DFT results

Crystal & Space group & Case & Functional & Remark & Result \\
\hline
diamond cubic elemental silicon & - & $\mathrm{V_{Si}}$, charge +1, spin 1/2, about D2d symmetry, nucleus: Si with 4 Si at 2.34 to 2.39 Å, 2.35 Å from the atom with the most spin, mean of 8 alike & r2SCAN on HSE06 geometries & the ground state is unsure; may not be the lowest state of this charge; not fully relaxed; not the lowest state that a search found & Voronoi spin population of the atom 0.019 electrons \\
4H-SiC & P63mc & N on C's site next to interstitial O, 4H polytype, charge 0, spin 1/2, on the quasi-cubic site of C, about Cs symmetry, nucleus: Si with 1 O at 1.62 Å, 2 C at 1.85 Å and 1 N at 1.95 Å, with the most spin & r2SCAN on HSE06 geometries & this charge is never the stable one & Voronoi spin population of the atom 0.283 electrons \\
baddeleyite-type hafnium(IV) oxide & - & nearest-neighbor $\mathrm{V_{O}}$–$\mathrm{N_{O}}$ pair, charge 0, spin 1/2, on the O site with 4 Hf at a mean 2.20 Å and the O site with 3 Hf at a mean 2.08 Å, about C1 symmetry, nucleus: Hf with 6 O at 2.06 to 2.25 Å and 1 N at 2.19 Å, 6.16 Å from the atom with the most spin & hybrid DFT (HSE06) & - & Voronoi spin population of the atom 0.008 electrons; atomic s spin population ρ$_s$ (PAW sphere) 0.001 electrons; integrated d spin density inside the atomic PAW sphere 0.006 electrons \\